1. monoclinic BiGe₄Sb₃Se₁₀ [Pm]: DFT (PBEsol) E_f -0.2 eV per atom
2. (110)-oriented tetragonal Ag₂CdLi surface [P4/mmm], slab thickness = 4.5 Å: PBE+D3(BJ) DOS near EF (about ±0.2 eV) 0.448 states/eV per atom
3. fluorite CdF2 [Fm-3m], (110) surface, 5.6 Å film: DFT-LDA ionization potential (IP) 7.4 eV [expt.: CdF2 (Fm-3m): ionisation energy = 11.7 eV (photoemission threshold, Ar-sputtered and annealed surface, UPS)]
4. luzonite-type Ga₃InP₄ [P4̄3m], neutral O interstitial, simulation box of 32 atoms: DFT (PBEsol) theoretical largest gap near EF 1.153 eV, theoretical energy of the lowest unoccupied state relative to the highest occupied state 1.153 eV
5. trigonal Ge₃Si₂Sn [P3m1], neutral Sn antisite on the Si site (site 1 of 2), 24-atom supercell, referenced to the pure elements: PET-OMAD-S (machine-learned potential) defect formation energy 0.1 eV
6. Y2ScAl5N8 [P1]: MACE-MPA-0 (machine-learned potential) S-wave velocity of the polycrystalline material 3.990 km/s, Debye temperature from elastic constants 578.1 K
7. alpha-SnO [P4/nmm], Al substituting for Sn, under -0.75% of biaxial strain in the (001) plane, 1 in 16: MACE-MPA-0 (machine-learned potential) (remark: doubtful: it includes the strain energy of another functional's geometry) substitution energy E_sub -1.5 eV
8. (010)-oriented monoclinic Ge₃SSeTe surface [Cm], slab thickness = 8.0 Å: DFT (PBE) (remark: doubtful) minimum atomic pair distance r_min 2.365 Å